Within hybrid DFT (HSE06), a Ru dopant on a Co site (site 6 of 8) in Co4Ni2Cu (P3m1) (x_Ru = 12.5%) is found to have a density of electronic states g(E) within roughly 0.4 eV on either side of the Fermi level of 0.418 states/eV per atom, a spin polarization near EF of -35.81 % and a maximum site-projected spin moment of 2.103 Bohr magnetons.